DFT results

crystal  space group  system  method  energy difference ΔE with respect to the unstrained lattice [meV/atom]  stress along the uniaxial loading direction (positive for tension) [GPa]
scandium tantalum oxide (ScTaO4)  Cmc2_1  +3% axial strain in the [010] direction  SevenNet-0 (machine-learned potential)  3.368  2.638